[a fit to the RPA's screening (on r2SCAN's bands)] Hg2Cd3Se3S2 (C222, No. 21): inverse screening length μ = 1.17 Å⁻¹
[a fit to the RPA's screening (on r2SCAN's bands)] Ba3SrAg8Si4S16 (P222): inverse screening length μ = 1.28 Å⁻¹
[a fit to the RPA's screening (on r2SCAN's bands)] BaGe4O9 (P321, No. 150): inverse screening length μ = 1.37 Å⁻¹
[a fit to the RPA's screening (on r2SCAN's bands)] rutile SnO2: inverse screening length μ = 1.44 Å⁻¹